Simulation summary

Q: What does HISS give for HfGa2 in P6/mmm?
A: The density of states within about 0.2 eV of the Fermi level is 0.107 states/eV per atom.

Task: estimate the PBEsol result for MoSi2-type Au2Al in I4/mmm, no. 139.
Answer: density of states within about 0.2 eV of the Fermi level 0.235 states/eV per atom, mean Fermi velocity 11.59 10⁵ m/s, shear modulus (Hill average) 30.65 GPa, Young's modulus (Hill average) 86.26 GPa, elastic constant C11 165.6 GPa and elastic constant C12 144.3 GPa

Task: estimate the N12-SX result for V7Ru in Im-3m, no. 229.
Answer: density of states within about 0.2 eV of the Fermi level 0.964 states/eV per atom

Task: estimate the r2SCAN+SOC result for TiFe2Sn in Fm-3m, no. 225 (in the unit cell of TiRu2Sn) (remark: doubtful).
Answer: density of states within about 0.2 eV of the Fermi level 1.130 states/eV per atom, largest spin moment on one atom 2.598 μB and largest orbital moment on one atom, in size 0.101 μB

Q: What does r2SCAN+D3(BJ)-ATM give for beta-Sn in I41/amd (+2.4% biaxial strain in the (100) plane, other dimensions held)?
A: The density of states within about 0.2 eV of the Fermi level is 0.455 states/eV per atom, the mean Fermi velocity is 12.94 10⁵ m/s, the Drude plasma energy (mean over directions) is 8.859 eV, the resistivity times mean free path, ρλ (mean over directions) is 8.835 10⁻¹⁶ Ω m², the energy relative to the unstrained cell is 10.89 meV/atom and the mean in-plane stress, positive in tension is 2.558 GPa.

Q: What does r2SCAN give for HfTiAg2 in P4mm?
A: The density of states within about 0.2 eV of the Fermi level is 0.553 states/eV per atom and the mean Fermi velocity is 4.259 10⁵ m/s.

Q: What does SCAN give for YCu3Al2 in Cmmm, no. 65?
A: The density of states within about 0.2 eV of the Fermi level is 0.368 states/eV per atom.

Task: estimate the PBEsol result for Ti2Cr in Cmcm, no. 63 (under uniaxial strain of -2.4% in the [010] direction).
Answer: density of states within about 0.2 eV of the Fermi level 1.341 states/eV per atom, energy relative to the unstrained cell 2.884 meV/atom and uniaxial stress, positive in tension -2.935 GPa

Q: What does LDA give for germanium diselenide in R-3m, no. 166 (in the unit cell of PtSe2)?
A: The density of states within about 0.2 eV of the Fermi level is 0.520 states/eV per atom and the mean Fermi velocity is 4.683 10⁵ m/s.

Task: estimate the LDA result for LaWN2 in P4/mmm, no. 123.
Answer: density of states within about 0.2 eV of the Fermi level 0.342 states/eV per atom and mean Fermi velocity 6.550 10⁵ m/s

Task: estimate the r2SCAN result for NiAg2SnTe4 in I-42m, no. 121.
Answer: density of states within about 0.2 eV of the Fermi level 0.666 states/eV per atom

Task: estimate the OFR2 result for D022 niobium trialuminide.
Answer: density of states within about 0.2 eV of the Fermi level 0.150 states/eV per atom and mean Fermi velocity 2.910 10⁵ m/s

Task: estimate the HSE06 result for NbCuZn in Cmcm, no. 63 (in the unit cell of NbIrZn).
Answer: density of states within about 0.2 eV of the Fermi level 0.575 states/eV per atom

Task: estimate the r2SCAN result for Hf3MoC2Si2 in P3m1.
Answer: density of states within about 0.2 eV of the Fermi level 0.315 states/eV per atom

Task: estimate the N12 result for NbCd3 in Pm-3m, no. 221.
Answer: density of states within about 0.2 eV of the Fermi level 0.455 states/eV per atom and mean Fermi velocity 4.520 10⁵ m/s

Task: estimate the optB88-vdW result for niobium monoxide in Pm-3m, no. 221.
Answer: density of states within about 0.2 eV of the Fermi level 0.382 states/eV per atom

Task: estimate the r2SCAN-L result for Mo6N in P-31m, no. 162.
Answer: density of states within about 0.2 eV of the Fermi level 0.894 states/eV per atom

Task: estimate the WC result for W2V2Si3Ge in Pm.
Answer: density of states within about 0.2 eV of the Fermi level 0.604 states/eV per atom

Task: estimate the LDA result for zirconium carbosulfide MAX phase in P6_3/mmc, no. 194.
Answer: density of states within about 0.2 eV of the Fermi level 0.215 states/eV per atom

Q: What does r2SCAN give for Ti2In in Cmcm, no. 63 (-0.75% biaxial strain parallel to (001))?
A: The density of states within about 0.2 eV of the Fermi level is 0.833 states/eV per atom, the energy relative to the unstrained cell is 1.635 meV/atom and the mean in-plane stress, positive in tension is -1.989 GPa.

Task: estimate the r2SCAN result for L21 HfCu2Al.
Answer: density of states within about 0.2 eV of the Fermi level 0.279 states/eV per atom, mean Fermi velocity 8.234 10⁵ m/s, Drude plasma energy (mean over directions) 5.830 eV and resistivity times mean free path, ρλ (mean over directions) 11.82 10⁻¹⁶ Ω m²

Task: estimate the optB88-vdW result for LaPdP in I4_1md, no. 109.
Answer: density of states within about 0.2 eV of the Fermi level 0.409 states/eV per atom

Q: What does optB88-vdW give for RhCuAl3 in I4mm?
A: The density of states within about 0.2 eV of the Fermi level is 0.336 states/eV per atom.

Q: What does PBEsol give for Co3Al2Ge2 in Immm, no. 71 (in the unit cell of Co3Ga2Ge2)?
A: The density of states within about 0.2 eV of the Fermi level is 0.502 states/eV per atom.